Computed values

- CdHg5O6 (space group P-1): rev-vdW-DF2 energy of mixing from HgO and CdO in the C2/c structure 14.27 meV/atom